DFT results

crystal & space group & method & remark & formation energy per atom [eV atom⁻¹] & experiment \\
\hline
TiSiC2 & P-4m2 & LDA & - & -0.01 & - \\
scheelite-type PbMoO4 & - & LDA & doubtful: it includes the strain energy of another functional's geometry & -2.08 & formation enthalpy = -1051.9 kJ/mol (wulfenite, 298.15 K) \\
Au2SiBi2 & P21/m & PET-OMAD-S (machine-learned potential) & - & 0.06 & - \\
Cu3InSb2 & I4/mmm & rev-vdW-DF2 & - & 0.15 & - \\
Ga4PNSb2 & Pmm2 & r²SCAN & - & -0.09 & - \\
Ir7Zn & Fm-3m & HSE06 & - & -0.06 & - \\
Ru4NiPd3P4 & P-43m & LAK & doubtful: it includes the strain energy of another functional's geometry & -0.47 & - \\
HfCrN & P4/nmm & PBEsol & - & -1.20 & - \\